Simulation summary

- Si supercell with 3 O inserted and 1 Si deleted (structure no. 640529): PBEsol energy relative to the starting structure -0.37 eV